Calculated properties

glassy Ga2O3, Ga atom (bonded to 5 O; 3.85 Å from the defect) at an O vacancy (charge 0; the missing O was bonded to 3 Ga; nearest metals Ga at 1.5 Å, Ga at 1.6 Å, Ga at 2.2 Å, Ga at 3.4 Å and Ga at 3.5 Å)
functional: HSE06 on r2SCAN geometries
remark: such values missed their lab check; a learned potential made the glass
quadrupole coupling C_Q of ⁷¹Ga: -12.3 MHz